simple cubic germanium (111) surface (Pm-3m), 9.2 Å thick film / DFT (r2SCAN) / vacuum work function: 4.44 eV; vs measured: Ge (Fd-3m): work function = 4.8 eV (single crystal, (111) face, 300 K, cleaved surface, photoelectric)